SiO2 on Si(001) under 1.5% biaxial tension, Si atom (bonded to 4 O at 1.53 to 1.70 Å; 1.5 Å from the defect's centre; 4.0 Å into the amorphous SiO2 from the interface) at an O dangling bond (backed by one Si) (charge -1; 5.5 Å into the amorphous SiO2 from the interface) in a stack by r2SCAN ΔSCF on HSE06 geometries (remark: atoms' shifts narrowly missed their lab check; one small model of the interface; the frozen core made Si's shifts 12% too large in test molecules) => defect-induced shift in the Si 2p binding energy of the same atom -2.66 eV